Calculated properties

Calculations on Sr₂Se₃ in No. 2 with DFT-LDA (remark: doubtful) yield a static dielectric constant ε0 of 21.5.

Calculations on C₆H₆In₂F₂O₄ in No. 2 with r2SCAN+D4 yield a static dielectric constant ε0 of 5.3.

With GGA-PBEsol, we obtain for C₆H₂₈N₆S₆Ge₂ in No. 2 a static dielectric constant ε0 of 5.9.

With GGA-PBEsol, we obtain for LiRhS₂ in No. 166 (remark: doubtful) a static dielectric constant ε0 of 28.8.

With GGA-PBEsol, we obtain for ordered GaP₀.₅As₀.₅ in No. 8 (biaxially strained by +2% in the (010) plane) (remark: doubtful) a static dielectric constant ε0 of 14.9.

With GGA-PBEsol, we obtain for ordered Cd₀.₂₅Mg₀.₇₅Te in No. 25 a static dielectric constant ε0 of 8.7.